Compound & Symmetry & System & Method & Minimum N–B interatomic distance in charge state +1 [Å] & Minimum N–B interatomic distance in charge state -1 [Å] \\
\hline
zinc-blende BP & F-43m & interstitial N & DFT-HSE06 & 1.40 & 1.39 \\